{"compound": "MnMoV2", "system": "(110)-oriented slab, thickness ≈ 8 Å, Hf substituted for the outermost Mn", "method": "PBEsol+DMFT", "maximum long-time d-shell magnetic moment in the paramagnetic phase [Bohr magnetons]": 0.340, "largest instantaneous d-shell moment m_inst [Bohr magnetons]": 1.956, "quasiparticle mass enhancement factor m*/mb": 1.217}
{"compound": "CuAgCo2", "space_group": "R-3m", "method": "PET-OMat-S (machine-learned potential)", "remark": "without LO-TO splitting", "highest-frequency Γ mode without LO–TO splitting [cm-1]": 251}
{"compound": "Ba2GeAs2", "space_group": "P21/c", "system": "substitutional Se on the As site (site 2 of 2), 1-in-16 replacement", "method": "DFT-r2SCAN", "total spin magnetic moment of the cell [Bohr magnetons]": 1, "maximum site-projected spin moment [Bohr magnetons]": 0.111}
{"compound": "Zr2InAl", "space_group": "I-4m2", "system": "V substituting for Zr (site 1 of 2), 1 in 18", "method": "DFT-r2SCAN", "lattice constant a [Å]": 4.148, "lattice constant c [Å]": 9.667, "average of the 12 shortest interatomic distances from the doping site [Å]": 3.048, "relative change in volume per atom [%]": -1.440}